Computed values

compound	symmetry	case	functional	result
LaYO4	P1	+3% biaxial strain in the (010) plane	r²SCAN	softest optical mode frequency at q = 0 (negative if unstable) 110.5 cm-1; ε_∞ (isotropic average) 3.938; long-wavelength refractive index n_∞ averaged over polarisation directions 1.984
In₂Ti₂N	No. 166	-	HSE06	softest optical mode frequency at q = 0 (negative if unstable) 56.31 cm-1